First-principles data

1. SiHCl3 adsorbate on the clean (110) face of rutile-structured SnO2, not dissociated, surface concentration 0.78E14 cm-2: r2SCAN+rVV10 (remark: at best metastable, as a reacted form is lower in r2SCAN+rVV10) minimum Cl-Sn distance between adsorbate Cl and surface Sn 2.84 Å, largest Si-Cl bond length change, adsorbed minus free molecule 0.043 Å, largest Si-H bond length change, adsorbed minus free molecule -0.009 Å